InCrFCl2 [P4/mmm], spins parallel | r2SCAN meta-GGA | net magnetic moment: 0.80 μB per atom
ordered Cd2Mn3Te0.5S1.5Se3 [Pm], magnetic ordering: ferromagnetic | r2SCAN meta-GGA | net magnetic moment: 1.50 μB per atom
Co1 Cu5 Ni1 [Cm] | HSE06 hybrid DFT | net magnetic moment: 0.29 μB per atom
Al1 Fe1 Mg1 Nb1 [F-43m], lattice fixed to that of MgNbRuAl | HSE06 hybrid DFT | net magnetic moment: 0.00 μB per atom
anhydrous copper nitroprusside (FeCuC5N6O), biaxially strained by +0.8% in the (110) plane | HSE06 hybrid DFT | net magnetic moment: 0.07 μB per atom
defect chalcopyrite MnGa2Se4, ε_[001] = +0.5%, uniaxial | GGA-PBEsol | net magnetic moment: 0.71 μB per atom
hcp Ni, shear strain of +2.25% between the [0001] and [1-100] directions | r2SCAN+SOC | net magnetic moment: 0.70 μB per atom [experiment: unstrained Ni (Fm-3m): saturation moment per atom = 0.6 μB (bulk)]
CrAlF6 [P4/mmm], P4/mmm order with 33% unlike pairs | GGA-PBEsol | net magnetic moment: 0.38 μB per atom
Ge2 Ir2 Np1 [I4/mmm] | DFT-LDA | net magnetic moment: 0.78 μB per atom
TcCl6 [P-31m] | r2SCAN+rVV10 | net magnetic moment: 0.14 μB per atom
CuAu-I-type PtMn, ε_[100] = +2.25%, uniaxial | HSE06 hybrid DFT | net magnetic moment: 0.00 μB per atom
Lu1 Ni1 O3 [Pnma], shear strain of +4.5% between the [010] and [100] directions | GGA-PBEsol | net magnetic moment: 0.17 μB per atom